First-principles data

Compound & Symmetry & System & Functional & Remark & Result \\
\hline
SrAg9Zn3 & P-1 & neutral Sr interstitial, 26-atom cell, from the pure elements & HSE06 & doubtful: it includes the strain energy of another functional's geometry & formation energy 2.4 eV \\
BaVAsO6 & P312 & (11-20) surface, 10.0 Å film & r2SCAN & doubtful: the cell isn't fully relaxed & surface energy 0.3 J/m2 \\